gaseous LaCp2(SiH3), name: bis(cyclopentadienyl)(silyl)lanthanum by ωB97M-V//ωB97X-D3(BJ) => contribution of lanthanum 5d atomic orbitals to the molecular orbital holding the excess electron in the relaxed anion 49 %, contribution of lanthanum 6s atomic orbitals to the molecular orbital holding the excess electron in the relaxed anion 26 %, contribution of carbon 2p atomic orbitals to the molecular orbital holding the excess electron in the relaxed anion 9 %, share of the attached electron's orbital in the relaxed anion not accounted for by the isolated atoms' occupied shells 16 %, r_rms (added-electron orbital, anion at its optimized geometry) 2.7 Å